DFT results

r2SCAN + T-matrix and Boltzmann transport gives C on As's site in zinc-blende AlAs (F-43m) (charge -1, no free-carrier scattering, 1e20 defects/cm³) (remark: this method missed its lab check on dopants that give free carriers; the defect's scattering is probably a little low) a lattice thermal conductivity at room temperature with defect scattering from force-constant changes only of 57.7 W/(m·K).
r2SCAN with semicore states predicts that an In atom (bonded to 5 O at 2.11 to 2.24 Å) in amorphous In-Ga oxide (In:Ga = 2:1) (defect-free, quenched sample 2) (remark: such values missed their lab check, which had only other elements; a learned potential made the glass; the sign means little, as η is near 1) has a ¹¹⁵In quadrupole coupling C_Q (eQV_zz/h) of -207 MHz.
optB88-vdW//rev-vdW-DF2 predicts that the reaction cyclo[C(O)CH2CHCHCHCHCH2CH]* + O* → cyclo[C(O)CH2CHCHCHCHCHCH]* + OH* on Cu(111) (remark: the same calculation in rev-vdW-DF2 missed its lab check) has an ETS − EIS, with the reactants adsorbed separately as the initial state of 0.42 eV.
PBE0-D3(BJ)/SMD//B3LYP-D4 predicts that the aqueous cleavage of the Si-O bond of SiF3-OB(OH)2 (a cluster model of borosilicate glass) by HF (3 further explicit waters, etchant at 1 mol/L, associative path) (remark: this method missed its lab check) has a G(TS4) − G(separated reactants) for Si-O cleavage at 25 °C of 15.6 kJ/mol and a ΔGPC relative to isolated reactants (T = 25 °C) of -4.1 kJ/mol.